Computed values

compound & space group & case & theory & remark & result & observed \\
\hline
GaLuO3 & Pm-3m, No. 221 & - & PBEsol & - & elastic stiffness coefficient c44 93.97 GPa; Hill-averaged Poisson ratio 0.281; longitudinal acoustic velocity (polycrystalline average) 6.160 km/s; v_t (polycrystal) 3.398 km/s; Debye temperature (elastic) 510.7 K & - \\
GaFe2La & P63/mmc, No. 194 & - & r2SCAN & - & elastic stiffness coefficient c44 24.80 GPa; Hill-averaged Poisson ratio 0.282; longitudinal acoustic velocity (polycrystalline average) 4.321 km/s; v_t (polycrystal) 2.380 km/s; Debye temperature (elastic) 291.7 K & - \\
Na2CsAs & Fm-3m, No. 225 & - & PBEsol & - & elastic stiffness coefficient c44 0.72 GPa & - \\
AlCo2Fe2 & R-3m, No. 166 & - & PET-OMat-S (machine-learned potential) & - & elastic stiffness coefficient c44 75.64 GPa; Hill-averaged Poisson ratio 0.280; longitudinal acoustic velocity (polycrystalline average) 6.185 km/s; v_t (polycrystal) 3.419 km/s; Debye temperature (elastic) 500.4 K & - \\
BaAl2Zr2O8 & P-3 & - & SevenNet-l3i5 (machine-learned potential) & - & elastic stiffness coefficient c44 19.67 GPa; Hill-averaged Poisson ratio 0.336; longitudinal acoustic velocity (polycrystalline average) 5.174 km/s; v_t (polycrystal) 2.569 km/s; Debye temperature (elastic) 325.2 K & - \\
SmAgSe2 & R-3m, No. 166 & - & PET-OMat-S (machine-learned potential) & - & elastic stiffness coefficient c44 5.41 GPa; Hill-averaged Poisson ratio 0.389 & - \\
LaH2Br & R-3m & on the lattice of LaH2I & r2SCAN+D3(BJ) & - & elastic stiffness coefficient c44 -2.37 GPa & - \\
Cd2Zn4NiTi & P4/mmm, No. 123 & - & MACE-MPA-0 (machine-learned potential) & doubtful: it relaxed to a cell whose proportions differ from the given one's by over 8% & elastic stiffness coefficient c44 59.30 GPa; Hill-averaged Poisson ratio 0.326; longitudinal acoustic velocity (polycrystalline average) 4.226 km/s; v_t (polycrystal) 2.150 km/s; Debye temperature (elastic) 285.3 K & - \\
Fe5V4Ge & P4/mmm, No. 123 & - & PET-OMat-S (machine-learned potential) & - & elastic stiffness coefficient c44 76.20 GPa; Hill-averaged Poisson ratio 0.364; longitudinal acoustic velocity (polycrystalline average) 5.796 km/s; v_t (polycrystal) 2.678 km/s; Debye temperature (elastic) 393.4 K & - \\
Cs2Ba2PAs & P4mm & - & MACE-MPA-0 (machine-learned potential) & - & elastic stiffness coefficient c44 3.49 GPa; Hill-averaged Poisson ratio 0.275 & - \\
ZnCoTi6 & I4/mmm, No. 139 & - & PET-OMat-S (machine-learned potential) & - & elastic stiffness coefficient c44 78.03 GPa; Hill-averaged Poisson ratio 0.319; longitudinal acoustic velocity (polycrystalline average) 5.760 km/s; v_t (polycrystal) 2.972 km/s; Debye temperature (elastic) 395.2 K & - \\
Rb & Im-3m & - & r2SCAN+rVV10 & - & elastic stiffness coefficient c44 1.83 GPa; Hill-averaged Poisson ratio 0.334 & C44 = 1.71 GPa (cubic, single crystal, 170 K), Poisson's ratio = 0.3 (bcc) \\